First-principles data

formula & case & functional & remark & result \\
\hline
Si(001)-(2×1) with SB steps having rebonded edges and H passivation away from the reaction site & reaction SiH4(g) → SiH3* + H* (dissociative adsorption) at two neighbouring rebonded atoms at a step's foot (bare Si and bare Si), 4.73 nm² cell & transition-state theory on HSE06-D3(BJ)//r²SCAN+rVV10 & r2SCAN+rVV10 missed its lab check on barriers & log10 of the surface reaction rate constant in s⁻¹, starting from the adsorbed state, at 400 °C 11.4; log10 of the surface reaction rate constant in s⁻¹, starting from the adsorbed state, at 600 °C 11.5; log10 of the surface reaction rate constant in s⁻¹, starting from the adsorbed state, at 800 °C 11.5 \\
α-cristobalite SiO2(101) with 4.9 single silanols per nm² & reaction O-Si(nPr)(OMe)2* + H2O → O-Si(OH)(OMe)2* + C3H8 (co-reactant's ligand exchange; following O-H* + Si(nPr)(OMe)3 → O-Si(nPr)(OMe)2* + MeOH; the grafted Si is bonded to one O of the surface), 1.63 nm² cell & transition-state theory on HSE06-D3(BJ)//r²SCAN+rVV10 & r2SCAN+rVV10 missed its lab check on barriers; a higher saddle may lie on the way & log10 of the surface reaction rate constant in s⁻¹, starting from the adsorbed state, at 300 °C -7.9; log10 of the surface reaction rate constant in s⁻¹, starting from the adsorbed state, at 400 °C -4.9 \\